F1 O3 Rb7 in Cmcm, orthorhombic
functional: r2SCAN
net magnetic moment μ: 0.00 μB per atom

alpha-quartz GeO2 in P3121, trigonal
functional: r2SCAN+rVV10
net magnetic moment μ: 0.00 μB per atom